First-principles data

Q: What does hybrid DFT (HSE06) give for a nitrogen-on-boron antisite defect in h-BN (P63/mmc) (at the measured lattice, charge -1, spin 1/2, about Cs symmetry, nucleus: B with 3 N at 1.45 to 1.48 Å, 2.5 Å from the atom with the most spin, mean of 2 alike) (remark: a lower, rearranged state exists; in a test radical the isotropic part was over 25% off the all-electron value)?
A: The principal ¹¹B hyperfine coupling constant of smallest magnitude is 7.02 MHz, the principal ¹¹B hyperfine coupling constant with the second-largest absolute value is 9.46 MHz, the largest-magnitude principal value of the ¹¹B hyperfine tensor is 14.5 MHz and the core contribution to A_iso(¹¹B) is -2.92 MHz.